{"compound": "L12 VIr3", "system": "substitutional Nb impurity at the vanadium site (Nb_V), 1 in 8", "method": "HSE06", "energy of substitution [eV]": -0.57}
{"compound": "Pt2PdZn4", "space_group": "I4/mmm", "system": "Ag substituting for Zn, 1 in 16", "method": "optPBE-vdW", "remark": "doubtful: it includes the strain energy of another functional's geometry", "energy of substitution [eV]": 0.69}